tetragonal Al2Pd2La in I4/mmm | DFT-r2SCAN | ρλ along the worst axis: 12.0 ×10⁻¹⁶ Ω m²
orthorhombic Bi2CoSc5 in Pbam | DFT-r2SCAN | ρλ along the worst axis: 117 ×10⁻¹⁶ Ω m² | spin polarization of the current: -13 %
tetragonal Zn3PdHf4 in P4/mmm | DFT-r2SCAN | ρλ along the worst axis: 40.0 ×10⁻¹⁶ Ω m² | spin polarization of the current: -1 %
tetragonal NiZr4Ge in I422 | DFT-r2SCAN | ρλ along the worst axis: 16.7 ×10⁻¹⁶ Ω m²
Hf3Ru4Zn in P4/mmm | DFT-r2SCAN | ρλ along the worst axis: 13.1 ×10⁻¹⁶ Ω m²
orthorhombic Sn4As3Se in Cmmm | r2SCAN+rVV10 | ρλ along the worst axis: 12.6 ×10⁻¹⁶ Ω m²
trigonal Ti3CAsN in P-3m1 | DFT-r2SCAN | ρλ along the worst axis: 33.2 ×10⁻¹⁶ Ω m²
tetragonal RhSrN in P42/mmc | DFT-r2SCAN | ρλ along the worst axis: 82.4 ×10⁻¹⁶ Ω m²
Sr2MgPd4P3 in P-4m2 | DFT-r2SCAN | ρλ along the worst axis: 25.9 ×10⁻¹⁶ Ω m²
orthorhombic Al3Ho2Ge4 in Cmce | DFT-r2SCAN | ρλ along the worst axis: 73.4 ×10⁻¹⁶ Ω m²
tetragonal Cd2PdRhLi4 in P-4m2 | DFT-r2SCAN | ρλ along the worst axis: 14.8 ×10⁻¹⁶ Ω m²
trigonal V2CTe2 in P-3m1 | r2SCAN+rVV10 | ρλ along the worst axis: 225 ×10⁻¹⁶ Ω m²
orthorhombic Pt5SrSb2 in Immm | DFT-r2SCAN | ρλ along the worst axis: 18.2 ×10⁻¹⁶ Ω m²
hexagonal In3AuPt2Y3 in P-62m | DFT-r2SCAN | ρλ along the worst axis: 31.4 ×10⁻¹⁶ Ω m²
rhombohedral Ni2FeLa in R-3m | DFT-r2SCAN | ρλ along the worst axis: 58.1 ×10⁻¹⁶ Ω m²
monoclinic Zn2Mg3Sr4 in C2/m | DFT-r2SCAN | ρλ along the worst axis: 33.4 ×10⁻¹⁶ Ω m²